short-circuited ZrN(111)/ZnO(0001)/ZrN(111) capacitor with a wurtzite film and Zr-terminated electrodes, 8 cation planes thick, rock-salt ZrN strained to fit the film, single domain, at the interface that the polarization points away from; r²SCAN+rVV10 (remark: not checked against measurements; an interface reacted); interface distance d from the film's terminal cations to the electrode's first atomic layer: 3.88 angstrom; buckling of the interfacial electrode plane: 0.00 angstrom; Bader charge per unit area of the electrode half nearer the interface: 14.68 e/nm²; average Bader charge of the film's outermost O atoms: -1.35 e; maximum protrusion of film oxygen beyond the film's outermost cations: 2.90 angstrom
aqueous cleavage of the Si-Si bond of SiH(NH2)2-SiH3 (a cluster model of silicon-rich nitride) by F⁻, 3 further explicit waters, etchant at 1 mol/L, associative path; ωB97M-V/C-PCM//B3LYP-D4 (remark: this method missed its lab check); Gibbs free energy barrier at 25 °C (largest rise from the reactants or any preceding minimum): 51.5 kJ/mol; log₁₀(k_TST/s⁻¹) per bond (25 °C, [etchant] = 1 M): 3.8
interfacial Pt at coincident Mo(110)/TiN(001), one solute atom per 0.84 nm², matched at 12:10 surface cells, rotated by 26.2°, TiN strained by -1.9% and -4.1%; r²SCAN (remark: this method missed its lab check; an idealized interface, with no sites tried inside the TiN; the fracture surfaces are metastable); ΔW_sep per solute atom (Rice-Wang), solute on the TiN fracture surface, negative for embrittlement: 2.49 eV; W_sep(segregated) − W_sep(clean) per unit area, solute on the TiN fracture surface: 0.47 J/m^2
an extra Pd atom in hydrogenated amorphous silicon nitride (SiN:H) with 20% H, charge +1, mean over cells' lowest sites; r²SCAN (remark: the glass is a bond-switching model); net Bader charge of Pd: 0.40 e; net spin moment: 1 μB
Ge(100)-(2×1) with every dimer capped by one SH and one H, the SH groups aligned on one side of the row, surface S atom (bonded to H and Ge, and to In of the adsorbate; 0.2 Å below the adsorbate-free surface's top heavy atom) beside the adsorbed product of the step S-H* + InMe3 → S-InMe2* + CH4, coverage 0.78 per nm²; HSE06 ΔSCF on r²SCAN+rVV10 geometries (remark: its lab check passed, but had no case like this; the product may have lower forms); S 2p3/2 binding energy (referenced to the vacuum level of the adsorbate-free surface, calibrated to one measured line): 167.87 eV
the reaction SiCl2F2* → SiCl2F* + F* on Si/Ti-terminated Ti5Si3(0001); rev-vdW-DF2 (remark: this method missed its lab check; the program warned about an electronic state; the barrier may be too low, as DFT didn't follow the whole path; it probably has a faster way to split); intrinsic activation energy of the surface step, from the adsorbed reactant: 0.17 eV; TS energy vs. gas-phase reactant: -2.00 eV
initially bare Si(100), with buckled dimers (p(2×2)), then modified (added HBr: 1.7 per nm²), recoil ejection of SiBr from the surface, kick along the outward normal to the group SiBr as a whole, which has 3 Si-Si bonds to the surface and whose Si lies 2.08 Å below the highest atom, 1.18 nm² cell at 0 K; r²SCAN+rVV10 on r²SCAN geometries (remark: the same calculation in r2SCAN missed its lab check on differences between elements' cohesive energies); unrelaxed removal energy of neutral SiBr (all atoms fixed): 6.60 eV
aqueous [Al(C9H6NO)(H2O)4]²⁺, octahedral, singlet, ligand bound by 1 phenolic O and 1 ring N; ligand, in any protonation state: 8-hydroxyquinolinate; B3LYP-D4/C-PCM with no outer waters; highest normal-mode frequency (harmonic): 3813 cm⁻¹
bare monoclinic HfO2(-111), surface Hf atom (bonded to 6 O, and to O of the adsorbate; 1.2 Å below the adsorbate-free surface's top heavy atom) beside reacted tBuOH (split into C4H9O (on Hf) and H (on O)), coverage 0.76 per nm²; r²SCAN on r²SCAN+rVV10 geometries (remark: other products may be lower); Hf Bader charge (ground state): 2.63 e; QTAIM charge of Hf in the presence of the core hole, including the hole's charge: 2.77 e
adsorbate-free θ-phase TaN(0001) with Ta as the top layer, ordered monolayer of the carboxylic acid C11H5F17O2 (R-COOH → RCOO* + ½ H2, R = 1H,1H,2H,2H-perfluorodecyl), 3.36 molecules per nm², 1 per cell; rev-vdW-DF2 (remark: this kind of calculation missed its lab check; such tilts were far too large; a carboxylate has bent over, and binds through its carbon too); chain tilt angle from the surface normal: 37 °
atomic Ru on a single HfSe2 sheet (1T polytype, isolated adatom); HSE06//r²SCAN+rVV10 (remark: the same calculation in r2SCAN+rVV10 missed its lab check on barriers; assumes that the spin changes freely along the path); E_a for hopping along the fast-diffusion direction: 1.061 eV
decomposition of surface-bound CH3CH2CH to surface-bound CH3CH2C and hydrogen adatom on Ir(100); harmonic transition-state theory on optB88-vdW//rev-vdW-DF2 (remark: the same calculation in rev-vdW-DF2 missed its lab check on barriers); log10 k_f(200 °C) in s⁻¹: 11.7; log10 k_f(300 °C) in s⁻¹: 11.9; log10 k_f(400 °C) in s⁻¹: 12.1; lg(k_rev/s⁻¹) at 300 °C, site-normalised, unit coverages: 4.6
α-cristobalite SiO2(101) with 4.9 single silanols per nm², O atom (in C3H8O3V; bonded to V; accepting an H bond from O) of the adsorbed product of the step O-VO(OiPr)2* + H2O → O-VO(OH)(OiPr)* + iPrOH (earlier: VO(OiPr)3 binds at O-H and loses OiPr as iPrOH), coverage 0.61 per nm²; HSE06 ΔSCF on r²SCAN+rVV10 geometries (remark: not checked against measurements; the product may have lower forms); core-level O 1s binding-energy shift (relative to O bonded to V in gaseous VO(OiPr)3): 0.50 eV
zinc-blende InP (F-43m), Tc on In's site, net spin 1 μB at charge +1 and 0 μB at charge 0; HSE (remark: such barriers missed their lab check, and real ones can be far lower); classical barrier to electron trapping by the defect in charge state +1, from configuration-coordinate curves: 1.55 eV; Marcus barrier for electron capture in charge state +1: 1.80 eV; Marcus hole-capture barrier, q = 0: 0.21 eV
bare Cu(100), surface Cu atom (bonded to 8 Cu, and to B and Cl of the adsorbate; 0.1 Å above the adsorbate-free surface's top heavy atom; one of 2 alike) beside intact adsorbed BCl3, coverage 0.99 per nm²; r²SCAN on r²SCAN+rVV10 geometries; Cu Bader charge (ground state): 0.11 e; QTAIM charge of Cu in the presence of the core hole, including the hole's charge: 0.60 e
elementary step *SiF3N(CH3)2 → *SiF2N(CH3)2 + *F on the Ni/Si-terminated (010) facet of NiSi in the cell setting with b < a < c; r²SCAN+rVV10//rev-vdW-DF2 (remark: the same calculation in rev-vdW-DF2 missed its lab check); intrinsic activation energy of the surface step, from the adsorbed reactant: 0.38 eV; TS energy vs. gas-phase reactant: -0.41 eV
Si-for-Al substitution at a threefold Al bonded to three N, close to the interface between Si3N4 and the polar faces of Al0.25Ga0.75N, 0.7 Å into the Al0.25Ga0.75N from interface 1, the metal face, (0001), of Al0.25Ga0.75N against Si3N4; HSE (remark: one site in one model; one charge is only metastable; the carrier is trapped on other atoms nearby; this method missed its lab check); trap energy E_T − E_V for the 0/-1 transition, with respect to the Al0.25Ga0.75N valence band: 4.39 eV; trap energy E_T − E_V for the -1/-2 transition, with respect to the Al0.25Ga0.75N valence band: 4.53 eV
alpha-alumina (R-3c, No. 167), Ca–Y complex (Ca_Al–Y_Al), charge 0, spin 1/2, about C1 symmetry, nucleus: O with 4 Al at 1.85 to 1.99 Å, 2.54 Å from the atom with the most spin; PBEsol on HSE06 geometries; ¹⁷O isotropic hyperfine coupling constant: -4.80 MHz; ¹⁷O anisotropic HFCC A_aniso (A∥ = A_iso + 2A_aniso): -11.6 MHz; eQV_zz/h at the ¹⁷O nucleus: 1.50 MHz; site spin magnetisation (Voronoi-cell integration): 0.070 electrons
quartz-type germanium dioxide, F–F complex (F_O–F_O), charge +1, spin 1/2, about C1 symmetry, nucleus: O with 2 Ge at 1.74 to 1.76 Å, 3.07 Å from the atom with the most spin; DD-PBE0 on HSE06 geometries (remark: this charge is never the stable one); ¹⁷O isotropic hyperfine coupling constant: -16.2 MHz; ¹⁷O anisotropic HFCC A_aniso (A∥ = A_iso + 2A_aniso): -2.89 MHz; eQV_zz/h at the ¹⁷O nucleus: -7.48 MHz; site spin magnetisation (Voronoi-cell integration): 0.027 electrons
amorphous In-Ga-Zn oxide (In:Ga:Zn = 3:1:1), O atom (bonded to 3 In; 3.97 Å from the defect) at interstitial H (charge -1; as H on metal; nearest metals Zn at 1.6 Å, In at 2.3 Å, In at 2.6 Å, Zn at 3.7 Å and Ga at 3.7 Å); HSE06 on r²SCAN geometries (remark: such values missed their lab check; a learned potential made the glass; usually not the lowest form at this charge; includes a lasting rearrangement of the glass); ¹⁷O quadrupolar coupling constant C_Q: 3.44 MHz
a-In-Zn-O (cation ratio In:Zn = 5:1), O atom (bonded to 2 In and 1 Zn; to 3 In without the defect; 1.69 Å from the defect) at interstitial H (charge -1; as a hydroxyl; nearest metals Zn at 2.2 Å, In at 2.3 Å, In at 2.6 Å, In at 2.8 Å and In at 3.4 Å); LAK on r²SCAN geometries (remark: such values missed their lab check; a learned potential made the glass; it may ionize in a larger cell; metals trap two of the electrons, and in HSE06 such forms are almost never as stable as charge +1); ¹⁷O quadrupolar coupling constant C_Q: 3.70 MHz
rocksalt MgO with 4 Mg replaced by Ba in a supercell of 16 formula units, one quasi-random cell, stress-free, space group P1; r²SCAN+rVV10 (remark: not checked against measurements; the rock-salt cell is probably only metastable; the rock-salt cell is partly reconstructed); normalised weight w_Ba at the conduction band edge: 0.16
rock salt-type ZnO:Li,In (16.7% Li, 16.7% In, relative to all cations), stress-free, one quasi-random Zn32Li8In8O48 cell; HSE06 on r²SCAN+rVV10 geometries (remark: this method missed its lab check); calculated band gap (counting any defect levels): 2.7 eV
V substituting for Ta in amorphous Ir45Ta55, mean over sites; RPBE on r²SCAN geometries (remark: not checked against measurements; a learned potential made the glass; only 2 sites gave a value); substitutional formation energy referenced to bulk V and bulk Ta: -0.22 eV
wurtzite gallium nitride (P63mc, No. 186), Al–Ca complex (Al_Ga–Ca_Ga), charge +1, spin 1, about C1 symmetry, nucleus: N with 3 Ga at 1.96 to 1.98 Å and 1 Ca at 2.27 Å, with the most spin; PBEsol on HSE06 geometries; isotropic part of the nitrogen-14 hyperfine tensor: 5.80 MHz; dipolar hyperfine coupling T of ¹⁴N (A∥ = A_iso + 2T): 8.82 MHz; C_Q(¹⁴N): 0.51 MHz; site spin magnetisation (Voronoi-cell integration): 0.387 electrons
association complex formed by IrCl3 and SiH2I2 in the gas phase before they exchange ligands to yield IrCl2I and SiH2ClI, triplet; ωB97M-V//ωB97X-D3(BJ) (remark: not checked against measurements; strong spin-orbit coupling is left out); ΔH_298 with respect to the isolated reactants: -110.2 kJ/mol
NiCl adsorbed on Si-terminated NiSi2(111) precovered with 8.7 Cl per nm², 1.15 nm² cell; RPBE//rev-vdW-DF2 (remark: the same calculation in rev-vdW-DF2 missed its lab check on clean surfaces; the surface itself rearranges; the layer rearranges into a higher form than its reference, and a lower one may exist); formation energy (reference species: Ni(s), HCl(g), H2(g)): 0.97 eV; adsorption energy difference from the bare surface (positive if weaker): 2.12 eV
4H-SiC(0001) fully terminated by H on the top-layer Si atoms, one per atom, reaction Si-H* + ZnEt2 → Si-ZnEt* + C2H6 (ligand exchange on a hydrogen-ended surface), 0.98 nm² cell; transition-state theory on r²SCAN+rVV10 (remark: not checked against measurements; on the hexagonally stacked one of this polytype's two terraces); log10 surface reaction rate constant (s⁻¹, from the adsorbed state, 300 °C): -1.3; log10 surface reaction rate constant (s⁻¹, from the adsorbed state, 400 °C): 0.8
amorphous In-Ga-Zn oxide (In:Ga:Zn = 2:1:2), O atom (neighbours Ga at 1.88 Å (which has 4 O), In at 2.06 Å (4 O), In at 2.23 Å (6 O); 1.68 Å from the defect) at an O vacancy (charge +2; the missing O was bonded to 1 In, 1 Ga and 1 Zn; nearest metals Ga at 1.9 Å, Zn at 2.0 Å, In at 2.6 Å, Ga at 3.3 Å and Ga at 3.3 Å), 1 eV broadening, energy scale calibrated to ZnO's measured peak; LAK with a full core hole on r²SCAN geometries (remark: such values missed their lab check; a learned potential made the glass; includes a lasting rearrangement of the glass); O K-edge onset energy (σ = 0.25 Mb): 531.45 eV; intensity-weighted mean energy of the O K-edge absorption (528–548 eV): 538.38 eV; O K-edge NEXAFS peak position (1st of 2): 533.2 eV; absorption peak position E_peak at the O K edge (peak 2 of 2): 539.4 eV
oxidation of the Si-C linkage of the cluster Si(OSiH3)(OH)2-CH3, modelling a low-dielectric-constant organosilicate, by aqueous H2O2 in the presence of F⁻, 3 further explicit waters, etchant at 1 mol/L, its parts already together, multistep oxidation; ωB97M-V/C-PCM//B3LYP-D4 (remark: this method missed its lab check); complexation free energy at 25 °C (reactant complex minus separated reactants): 7.9 kJ/mol; G_rel of the Si–O bond-forming, H-transfer transition state TS1 (25 °C, zero at separated reactants): 78.3 kJ/mol; free energy ΔG of the reaction intermediate referenced to infinitely separated reactants (adduct, 25 °C): 58.7 kJ/mol; Gibbs energy of the second transition state relative to the separated reactants (C-O forms, Si-C breaks, O-O breaks and 2 H transfers, 25 °C): 160.6 kJ/mol; Gibbs free energy change from the separated reactants to the product complex at 25 °C: -333.7 kJ/mol
Mg substituting for Al at the coincidence interface of Al-terminated θ-CuAl2(001) with TiN(001), one solute atom per 0.72 nm², matched at 1:4 surface cells, rotated by 0°, TiN strained by 0.3% and 0.3%; r²SCAN (remark: not checked against measurements; an idealized interface, with no sites tried inside the TiN); lowest segregation energy, referenced to a substitutional site in bulk CuAl2 (negative values favour segregation): -0.06 eV
gaseous InMe3(NMe3), name: trimethyl(trimethylamine)indium; binary-encounter-Bethe (BEB) theory on G0W0 levels//ωB97X-D3(BJ) (remark: this method missed its lab check); maximum of the total ionization cross section σ_ion(E) for electron collisions: 26.5 Å²